monoclinic Al₂O₃ (Pm, no. 6), N_O (site 8 of 9), 1 in 18 by LDA => cell spin magnetic moment 1 μB, maximum local spin moment 0.846 μB
rhombohedral InAl₃P₃Sb (R3m, no. 160), V_In⁰, 32-atom cell by PBEsol (remark: doubtful: the moment doesn't fit the electron count, so bands are partly filled on this k-mesh) => cell spin magnetic moment 0.757 μB, maximum local spin moment 0.142 μB
hexagonal LaAuBi (P6₃/mmc, no. 194), V_Au⁰, 36-atom cell by r2SCAN (remark: doubtful) => cell spin magnetic moment 0.333 μB, maximum local spin moment 0.032 μB
Rb2Mn3S4 (Ibam), neutral S vacancy, 36-atom cell by SOGGA11 (remark: not the ground state) => cell spin magnetic moment 60 μB, maximum local spin moment 4.389 μB
orthorhombic AgCo₂GaF₈ (Cmmm, no. 65), Ga_Co⁰, 24-atom cell by r2SCAN (remark: not the ground state) => cell spin magnetic moment 8.074 μB, maximum local spin moment 2.624 μB
wolframite-type InVO₄ (P2/c, no. 13), Mn_V, 1 in 4 by LDA => cell spin magnetic moment 2 μB, maximum local spin moment 1.754 μB
rhombohedral In₆AlP₆Sb (R3m, no. 160), V_P⁰ (site 3 of 6), 42-atom cell by PBEsol (remark: doubtful: it relaxed to a cell whose proportions differ from the given one's by over 8%) => cell spin magnetic moment 0.106 μB, maximum local spin moment 0.013 μB
Mg7ZnO8 (R-3m), In substituting for Mg (site 2 of 4), 4.76% In by PBEsol (remark: doubtful) => cell spin magnetic moment 0.119 μB, maximum local spin moment 0.037 μB
orthorhombic Cd₂SnO₄, Co_Cd, 1 in 8 by PBEsol => cell spin magnetic moment 3.062 μB, maximum local spin moment 2.573 μB
Mg2FeTaO6 (R3), Cl substituting for O (site 1 of 2), 2.38% Cl by r2SCAN (remark: not the ground state) => cell spin magnetic moment 34 μB, maximum local spin moment 3.978 μB
rhombohedral Eu₃B₂O₆ (R3̄c, no. 167), V_Eu⁰, 44-atom cell by PBEsol => cell spin magnetic moment 75 μB, maximum local spin moment 6.637 μB
monoclinic In₃Ga₅P₈ (Cm, no. 8), Si_Ga (site 2 of 5), 1 in 15 by PBEsol (remark: doubtful: the moment doesn't fit the electron count, so bands are partly filled on this k-mesh) => cell spin magnetic moment 0.555 μB, maximum local spin moment 0.038 μB
triclinic Cr₉Li₂Si₁₆ (P1, no. 1), far pair by LDA (remark: doubtful: the moment doesn't fit the electron count, so bands are partly filled on this k-mesh) => cell spin magnetic moment 1.898 μB, maximum local spin moment 0.262 μB
monoclinic Ga₃Al₃P₄As₂ (Cm, no. 8), Ga_As⁰ (site 2 of 2), 36-atom cell by LDA (remark: doubtful) => cell spin magnetic moment 0.179 μB, maximum local spin moment 0.059 μB
LuVO4 (C2/c), Ga substituting for V, 1 in 4 by HLE17 => cell spin magnetic moment 2 μB, maximum local spin moment 0.693 μB
tetragonal MoWO₆ (P4mm, no. 99), V_Mo⁰, 32-atom cell by PBEsol (remark: doubtful: the moment doesn't fit the electron count, so bands are partly filled on this k-mesh) => cell spin magnetic moment 0.825 μB, maximum local spin moment 0.127 μB